{"formula": "BaVPO6", "sg": "P312, No. 149", "case": "cell parameters taken from BaVAsO6", "xc": "B3PW91", "computed smallest direct gap [eV]": 2.988}